We ran rVV10 on a Cd_{V} center in 1T-VSe2 in No. 164 (1 out of 9) and found that its lattice constant a is 3.490 Å, its lattice constant c is 6.000 Å, its mean distance from the doped site to its 6 nearest neighbours is 2.730 Å and its change in volume per atom is 1.399 %.

When Ag substituting for Pd in Ca2PdCuP2 in P-6m2 (1 in 4) is calculated with r2SCAN, the lattice constant a is 4.067 Å, the lattice constant c is 8.088 Å, the mean distance from the doped site to its 3 nearest neighbours is 2.410 Å and the change in volume per atom is 0.655 %.